According to PBEsol on HSE06 geometries, a complex of Ga incorporated on the Al sublattice and an Al-site vacancy (GaAl–VAl) in wurtzite aluminum nitride in P6_3mc (charge 0, spin 3/2, about Cs symmetry, nucleus: Ga with 4 N at 1.92 to 1.95 Å, part of the defect, 3.75 Å from the atom with the most spin) (remark: the isotropic part lacks core polarization) has an isotropic ⁶⁹Ga hyperfine coupling a of -23.9 MHz and an axial ⁶⁹Ga hyperfine coupling b (A∥ = a + 2b) of 1.11 MHz. At the r2SCAN molecular dynamics level, the recoil ejection of GeBr from the surface of initially bare Ge(100), with buckled dimers (p(2×2)), then modified (added Br: 1.6 per nm²) (kick along the outward normal to the group GeBr as a whole, which has 3 Ge-Ge bonds to the surface and whose Ge lies 2.18 Å below the highest atom, 1.28 nm² cell at 0 K, one trajectory after a recoil of 6.775 eV) shows a rise of the GeBr (at 214.81 fs) of 3.54 Å and a rise of the GeBr (at 286.25 fs) of 4.04 Å. According to HSE06-D3(BJ) on r2SCAN+rVV10 geometries, a bilayer of GaSe-type GaInSe2 (Se-In-Ga-Se from the bottom) on SnSe2 in AbC AccA stacking (stacking notation starts at the bottom, capitals mark anions, common in-plane lattice imposed on the layers) (remark: not checked against measurements) has an electrostatic potential step (vacuum above minus below) of 324.3 mV. At the optB88-vdW//rev-vdW-DF2 level, Al(CH3)ClI(ads) → Al(CH3)I(ads) + Cl(ads) on Al-terminated D023-ZrAl3(110) (remark: this method puts whole depositions too far uphill) shows a reaction energy (each species adsorbed separately) of -0.01 eV. According to DFT-HSE06, a complex of substitutional As and substitutional Se (AsSi–SeSi) in diamond cubic silicon (charge 0, spin 1/2, about C3v symmetry, nucleus: Si with 4 Si at 2.36 Å, 4.46 Å from the atom with the most spin, mean of 3 alike) (remark: probably depends on the cell's size; the isotropic part lacks core polarization) has a principal ²⁹Si hyperfine value (smallest in size) of -12.9 MHz, a principal ²⁹Si hyperfine value (middle in size) of -13.1 MHz and a principal ²⁹Si hyperfine value (largest in size) of -13.2 MHz. According to DFT-HSE06, a complex of La incorporated on the Zr sublattice and H in an interstitial position (La_Zr–H_i) in HfZrO4 (HZO) in Pc (polar orthorhombic phase, Hf and Zr in alternate (001) planes, charge +1, spin 1/2, about C1 symmetry, nucleus: Hf with 7 O at 2.02 to 2.34 Å, 2.08 Å from the atom with the most spin) (remark: a lower, rearranged state exists; the isotropic part lacks core polarization) has an isotropic ¹⁷⁷Hf hyperfine coupling a of -24.5 MHz and an axial ¹⁷⁷Hf hyperfine coupling b (A∥ = a + 2b) of -0.99 MHz. According to HSE06 ΔSCF on r2SCAN geometries, a complex of Mg incorporated on the Ga sublattice and an As-site vacancy (MgGa–VAs) in cubic gallium arsenide (charge -2, atom: As with 3 Ga at 2.42 to 2.43 Å and 1 Mg at 2.61 Å, 2.6 Å from the defect) (remark: such values missed their lab check; one k-point can split like atoms by about 0.3 eV) has a core-level As 3d binding-energy shift (relative to the perfect crystal) of -0.90 eV. According to RPBE, Nb incorporated on the Ti sublattice (NbTi) in rock-salt titanium carbide (remark: not checked against measurements) has an isotropic principal value of the elastic dipole (positive if it expands the crystal) of 3.4 eV. At the DFT-PBEsol level, Cl diffusion in bulk fcc Cu (remark: the same calculation in r2SCAN missed its lab check) shows a migration barrier of the pair of substitutional Cl and a vacancy on Cu sites of 1.12 eV. According to DFT-r2SCAN, O interstitial in amorphous In-Ga-Zn-O (In:Ga:Zn = 2:1:2) (remark: a learned potential made the glass; not checked against measurements; it may sooner change its charge at most sites; a lower hop is often missed) has a standard deviation over sites of the lowest single-hop barrier (charge 0, the O-O bond passes to another pair of O) of 0.14 eV. According to HSE06 (partly with r2SCAN force constants) + T-matrix and Boltzmann transport, C incorporated on the In sublattice (CIn) in ZB indium phosphide (charge state -1, off-center C, free-carrier scattering neglected, defect concentration 1×10²⁰ cm⁻³) (remark: the same calculation in r2SCAN missed its lab check on dopants that give free carriers; rough, as its electronic state depends on the k-points) has a lattice thermal conductivity at 300 K (with only the defect's mass change) of 36.9 W/(m K). At the HISS level, missing O atom with H added, near the boundary of amorphous La2O3 on amorphous SiO2 (2.4 Å into the a-La2O3 from interface 1) (remark: one site in one model; includes a wider rearrangement of the stack; not checked against measurements) shows a binding energy (positive if bound) relative to a free H atom (charge -1 before and after) of 3.37 eV.